reaction HI* → H* + I* on Rh(111) precovered with 2.5 Me-amd per nm², 1.57 nm² cell, Me-amd: N,N'-dimethylacetamidinate by rev-vdW-DF2 (remark: the saddle is mainly another motion than the bond's breaking) => iodine-hydrogen distance in the activated complex (bond being broken) 1.74 angstrom, magnitude of the imaginary vibrational wavenumber at the saddle point, slab kept rigid 311 cm^-1, net Bader charge of the adsorbate at the transition state 0.10 e, zero-point energy correction to the forward activation energy -0.01 eV